DFT results

Calculations on nickel trialuminide (Pnma, no. 62) (Fe3C type, c < a < b setting, pulled along [100] with all other stress components zero) with GGA-PBEsol yield a true stress σ at a tensile strain of 1% of 1.57 GPa, a true stress σ at a tensile strain of 2.5% of 4.04 GPa, a true stress σ at a tensile strain of 5% of 7.77 GPa, a true stress σ at a tensile strain of 7.5% of 10.6 GPa, a true stress σ at a tensile strain of 10% of 12.0 GPa and a true stress σ at a tensile strain of 12.5% of 12.1 GPa. Calculations on interstitially incorporated Ti in amorphous AlN (q = 0, average of the lowest-energy sites of the cells) with r²SCAN (remark: this method missed its lab check; a learned potential made the glass) yield a nearest-neighbour distance from Ti of 1.92 angstrom.